Crystal; Symmetry; Method; Cell volume per atom [Å³/atom]
NbRh6Ir2; C2/m; r2SCAN meta-GGA; 14.2
Bi2InS4I; C2/m; r2SCAN+rVV10; 26.5
MnGa2PoO8; Cmmm; r2SCAN meta-GGA; 10.7
LiAl2Br8; C2/m; r2SCAN+rVV10; 29.7